DFT results

Calculations on tetrakis(ethylmethylamido)hafnium adsorbed on a full inhibitor layer of (dimethylamino)trimethylsilane (bound by SiMe3(NMe2) + H* → SiC3H9* + C2H7N; 2.8 per nm²), less one molecule per cell, on amorphous SiO2 with 4.1 OH/nm² (1.45 nm² cell, gas at 10 Pa) with transition-state theory on r2SCAN+rVV10 (remark: not checked against measurements; one patch of a glass that a learned potential made; the slab has a lower form; with estimated vibrations) yield a log10 of the equilibrium site occupancy (fraction of sites) by the intact molecule at 250 °C, neglecting reactions of -9.6.